a substrate-free Hf0.5Zr0.5O2 film 8 cation layers thick, cut parallel to the (101) plane of the tetragonal P42/nmc crystal (indices based on a 3.6 × 3.6 × 5.2 Å unit cell, layered Hf/Zr ordering, 4 adsorbed H2O per face, 45 Å² surface cell) was studied in r2SCAN+rVV10 (remark: not checked against measurements), where its cation interlayer relaxation Δd_1,2 vs. bulk (counted from the surface inward, top and bottom averaged) equals 1.1 %, its cation interlayer relaxation Δd_2,3 vs. bulk (counted from the surface inward, top and bottom averaged) equals 0.3 %, its cation interlayer relaxation Δd_3,4 vs. bulk (counted from the surface inward, top and bottom averaged) equals 0.1 % and its cation interlayer relaxation Δd_4,5 vs. bulk (counted from the surface inward, top and bottom averaged) equals 0.1 %.
a free-standing (101) film of 8 cation layers cut from polar orthorhombic (Pca21) HfO2 (polar axis c, with 1 × (O replaced by N on the positive face and H⁺ added on the negative face) per 36 Å² cell) was studied in r2SCAN+rVV10 (remark: not checked against measurements), where its interlayer relaxation between cation layers 1 and 2 relative to the bulk (numbered from the positive polar surface) equals -7.0 %, its interlayer relaxation between cation layers 2 and 3 relative to the bulk (numbered from the positive polar surface) equals -0.1 %, its interlayer relaxation between cation layers 3 and 4 relative to the bulk (numbered from the positive polar surface) equals 1.3 %, its interlayer relaxation between cation layers 4 and 5 relative to the bulk (numbered from the positive polar surface) equals 0.4 %, its interlayer relaxation between cation layers 5 and 6 relative to the bulk (numbered from the positive polar surface) equals -1.6 % and its interlayer relaxation between cation layers 6 and 7 relative to the bulk (numbered from the positive polar surface) equals 5.4 %.
Within r2SCAN+rVV10, a free-standing (010) film of 6 cation layers cut from polar orthorhombic (Pca21) ZrO2 (polar axis c, bare) (remark: this method missed its lab check) is found to have a cation interlayer relaxation Δd_1,2 vs. bulk (counted from the surface inward, top and bottom averaged) of -3.5 %, a cation interlayer relaxation Δd_2,3 vs. bulk (counted from the surface inward, top and bottom averaged) of 0.4 % and a cation interlayer relaxation Δd_3,4 vs. bulk (counted from the surface inward, top and bottom averaged) of -0.8 %.